Computed values

1. orthorhombic AlN$_{3}$Sc$_{2}$ (space group Pmmn, no. 59): r2SCAN meta-GGA hole mass (harmonic mean over directions) 0.410 m_e, shear modulus (Hill average) 160.6 GPa, Young's modulus (Hill average) 389.8 GPa, Poisson's ratio (Hill average) 0.214, longitudinal speed of sound in a polycrystal 10.23 km/s
2. ScZrBi (space group I4/mmm): HSE06 hybrid DFT density of states within about 0.2 eV of the Fermi level 0.798 states/eV per atom, shear modulus (Hill average) 37.13 GPa, Young's modulus (Hill average) 96.86 GPa, elastic constant C11 112.0 GPa, elastic constant C12 70.11 GPa, elastic constant C13 54.11 GPa